Within DFT (PBEsol), MnCr3Ga4 in P4/mmm is found to have a bulk modulus K of 143 GPa.
Within MACE-MPA-0 (machine-learned potential), CsK2AsO4 in I-42m is found to have a bulk modulus K of 31 GPa.
Within DFT (r2SCAN), Y3Lu3Al2N in Fmm2 is found to have a bulk modulus K of 69 GPa.
Within SevenNet-0 (machine-learned potential), SrSnS3 in Pm-3m (at 12 GPa) is found to have a bulk modulus K of 117 GPa.